Simulation summary

monoclinic zirconia, Ca at the Zr position paired with Cl at the O position, charge -2, spin 1/2, on the O site with 3 Zr at a mean 2.09 Å, about C1 symmetry, nucleus: O with 4 Zr at 2.16 to 2.29 Å, 3.75 Å from the atom with the most spin | HSE | ¹⁷O A$_{iso}$: -0.82 MHz | ¹⁷O anisotropic hfi parameter (A∥ − a)/2: -2.39 MHz | ¹⁷O quadrupolar coupling constant C$_{Q}$: -0.49 MHz | nuclear quadrupole coupling asymmetry η: 0.65 | Voronoi spin population of the atom: 0.024 electrons | PAW-sphere p spin population of the atom: 0.008 electrons
β-gallium oxide [C2/m, No. 12], Al at the Ga position paired with Mg at the Ga position, charge 0, spin 1/2, on the Ga site with 6 O at a mean 2.00 Å and the Ga site with 6 O at a mean 2.00 Å, about C1 symmetry, nucleus: O with 1 Ga at 1.93 Å, 1 Al at 2.00 Å and 1 Mg at 2.17 Å, with the most spin | r2SCAN on HSE06 geometries (remark: in a test radical the isotropic part was over 25% off the all-electron value) | ¹⁷O A$_{iso}$: -87.2 MHz | ¹⁷O anisotropic hfi parameter (A∥ − a)/2: -106 MHz
m-hafnium oxide, La at the Hf position paired with Sn at the Hf position, charge 0, spin 1/2, about C1 symmetry, nucleus: O with 1 Sn at 2.00 Å, 1 Hf at 2.09 Å, 1 O at 2.14 Å and 1 La at 2.41 Å, 2.14 Å from the atom with the most spin | r2SCAN on HSE06 geometries (remark: in a test radical the isotropic part was over 25% off the all-electron value) | ¹⁷O A$_{iso}$: -68.5 MHz | ¹⁷O anisotropic hfi parameter (A∥ − a)/2: -60.8 MHz
alpha-alumina [R$\bar{3}$c, No. 167], C at the Al position paired with an Al-site vacancy, charge +3, spin 5/2, about C1 symmetry, nucleus: O with 4 Al at 1.87 to 1.98 Å, 9.23 Å from the atom with the most spin | HSE | ¹⁷O A$_{iso}$: -5.62 MHz | ¹⁷O anisotropic hfi parameter (A∥ − a)/2: -4.98 MHz | ¹⁷O quadrupolar coupling constant C$_{Q}$: 3.24 MHz | nuclear quadrupole coupling asymmetry η: 0.67 | Voronoi spin population of the atom: 0.144 electrons | spin-up minus spin-down s occupation in the atom's PAW sphere: 0.005 electrons
HfZrO$_{4}$ (HZO) [Pc, No. 7], Al at the Hf position paired with Y at the Zr position, polar orthorhombic phase, Hf and Zr in alternate (001) planes, charge -1, spin 1/2, about C1 symmetry, nucleus: O with 1 Al at 1.93 Å, 1 Hf at 2.37 Å and 1 Y at 2.45 Å, with the most spin | PBEsol on HSE06 geometries (remark: this charge is never the stable one) | ¹⁷O A$_{iso}$: -26.4 MHz | ¹⁷O anisotropic hfi parameter (A∥ − a)/2: -92.4 MHz | ¹⁷O quadrupolar coupling constant C$_{Q}$: -9.29 MHz | Voronoi spin population of the atom: 0.617 electrons
α-quartz silica [P3$_{2}$21, No. 154], Hf at the Si position paired with Zr at the Si position, charge +1, spin 1/2, about C1 symmetry, nucleus: O with 1 Hf at 2.08 Å and 1 Zr at 2.19 Å, with the most spin | HSE | ¹⁷O A$_{iso}$: -40.5 MHz | ¹⁷O anisotropic hfi parameter (A∥ − a)/2: -129 MHz | ¹⁷O quadrupolar coupling constant C$_{Q}$: -15.2 MHz | nuclear quadrupole coupling asymmetry η: 0.24 | Voronoi spin population of the atom: 0.891 electrons | spin-up minus spin-down s occupation in the atom's PAW sphere: 0.012 electrons
cubic yttrium oxide [Ia$\bar{3}$, No. 206], H in an interstitial position paired with H in an interstitial position, charge +1, spin 1/2, about C1 symmetry, nucleus: O with 4 Y at 2.24 to 2.32 Å and 1 H at 2.54 Å, 2.54 Å from the atom with the most spin | DD-PBE0 on HSE06 geometries (remark: this charge is never the stable one) | ¹⁷O A$_{iso}$: -13.0 MHz | ¹⁷O anisotropic hfi parameter (A∥ − a)/2: -9.00 MHz | ¹⁷O quadrupolar coupling constant C$_{Q}$: -1.22 MHz | Voronoi spin population of the atom: 0.051 electrons
MgO (magnesium oxide), Co at the Mg position, charge +2, spin 1/2, about D3d symmetry, nucleus: O with 6 Mg at 2.09 to 2.12 Å, 3.62 Å from the atom with the most spin, mean of 2 alike | HSE | ¹⁷O A$_{iso}$: -1.44 MHz | ¹⁷O anisotropic hfi parameter (A∥ − a)/2: -0.68 MHz | ¹⁷O quadrupolar coupling constant C$_{Q}$: -0.09 MHz | Voronoi spin population of the atom: 0.003 electrons | PAW-sphere p spin population of the atom: 0.002 electrons
c-indium oxide, C at the O position paired with F at the O position, charge 0, spin 1/2, about C1 symmetry, nucleus: O with 4 In at 2.13 to 2.22 Å, 3.42 Å from the atom with the most spin | HSE (remark: this charge is never the stable one) | ¹⁷O A$_{iso}$: -10.7 MHz | ¹⁷O anisotropic hfi parameter (A∥ − a)/2: -4.94 MHz | ¹⁷O quadrupolar coupling constant C$_{Q}$: 1.39 MHz | nuclear quadrupole coupling asymmetry η: 0.40 | Voronoi spin population of the atom: 0.029 electrons | spin-up minus spin-down s occupation in the atom's PAW sphere: 0.001 electrons